[revPBE+D3(BJ)] monoclinic BiS2Sb3Te4 [Cm], +1.6% uniaxial strain along [100], other dimensions held: calculated minimum vertical band gap = 0.191 eV
[rev-vdW-DF2] orthorhombic C3GeSn4 [Pmm2]: V/N = 19.1 Å³ per atom